Simulation summary

formula & space group & functional & Fermi-level density of states [per eV per atom] \\
\hline
Ti3NbO8 & P2/m & r2SCAN+U & 0.32 \\